{"compound": "lanthanum yttrium oxide", "space_group": "P21/m, No. 11", "method": "DFT-PBE", "average distance d_avg from Y to the 7 nearest atoms [Å]": 2.398}
{"compound": "yttrium tantalate", "space_group": "P21, No. 4", "method": "DFT-PBEsol", "average distance d_avg from Y to the 7 nearest atoms [Å]": 2.294}